Computed values

## amorphous Al2O3 on amorphous InGaZn4O7, O atom (bonded to 1 Ga at 1.84 Å, 2 Zn at 1.95 to 2.05 Å and 1 In at 2.21 Å; 3.0 Å from the defect's centre; 4.1 Å into the amorphous InGaZn4O7 from the interface) at C on O's site with added H (charge 0; spin moment 1 μB; 1.4 Å into the amorphous InGaZn4O7 from the interface) in a stack
PBEsol ΔSCF on HSE06 geometries results
remark: atoms' shifts narrowly missed their lab check; one small model of the interface; includes a wider rearrangement of the stack; atoms move off their sites
initial-state part of the O 1s shift (relative to the mean line inside the amorphous InGaZn4O7 without the defect): 0.21 eV
final-state (screening) part of the O 1s shift (relative to the mean line inside the amorphous InGaZn4O7 without the defect): 0.21 eV

## hydroxylated α-cristobalite SiO2(101) (single silanols, 4.9 OH/nm²), O atom (in C4H12NO3Si; bonded to H and O; accepting an H bond from O, donating an H bond to O) of the adsorbed product of the step O-SiH2(NHtBu)* + O3 → O-SiH(NHtBu)(OOOH)* (earlier: SiH2(NHtBu)2 binds at O-H and loses NHtBu as tBuNH2), coverage 0.61 per nm²
r2SCAN ΔSCF on r2SCAN+rVV10 geometries results
remark: not checked against measurements; the product may have lower forms
initial-state part of the O 1s shift (relative to O bonded to O in gaseous O3): -0.84 eV

## hydroxylated h-La2O3(0001) with 10.0 OH nm⁻², O atom (bonded to Mo) of intact adsorbed MoO2Cl2, coverage 0.83 per nm²
r2SCAN ΔSCF on r2SCAN+rVV10 geometries results
remark: not checked against measurements; one of several forms of this termination; the surface is metastable, as it has a lower form; partly dissociated, with a bond stretched by over 18%; a bond of the surface opens
initial-state part of the O 1s shift (relative to O bonded to Mo in gaseous MoO2Cl2): -2.60 eV